With PET-OMat-S (machine-learned potential), we obtain for a neutral Al_Ga center in ordered In0.5Ga0.25Al0.25N in Pm (32-atom cell, from the pure elements) a ΔEf of -1.87 eV.

Calculations on the ordered Mg0.5Zn0.5F2(100) surface in Cmmm (6.5 Å film) with HSE06@PBE yield a calculated Eg of 7.08 eV.